Computed values

| formula | case | method | wavenumber of the lowest-lying optical phonon at the Brillouin zone centre (negative if imaginary) [1/cm] |
|---|---|---|---|
| L12 Ru₃Nb | (001) in-plane biaxial strain of -1.6% | PBE+D3(BJ) | 147.2 |